clean m-HfO2(-111), F atom (in F3S; bonded to S) of reacted SF4 (split into F3S (on Hf and O) and F (on Hf)), coverage = 0.76/nm2
functional: PBEsol ΔSCF on r²SCAN+rVV10 geometries
remark: its lab check passed, but had no case like this; other products may be lower
F 1s core ionization energy (relative to the vacuum level of the surface with no adsorbate, calibrated using one experimental peak): 692.63 eV